Calculated properties

At the PBEsol ΔSCF on HSE06 geometries level, an O atom (bonded to 4 Hf at 2.06 to 2.50 Å; 2.6 Å from the defect's centre; 4.3 Å into the amorphous HfO2 from the interface) at an O vacancy (charge 0; 5.1 Å into the amorphous HfO2 from the interface) in a stack of amorphous HfO2 on amorphous Al2O3 (remark: atoms' shifts narrowly missed their lab check; one small model of the interface) shows an O 1s core-level shift (CLS) referenced to the same atom in the defect-free cell of 0.03 eV, an O 1s binding-energy shift excluding final-state screening, vs. the same atom with no defect of 0.12 eV and a final-state term of ΔEB(O 1s) relative to the same atom in the defect-free model of -0.09 eV.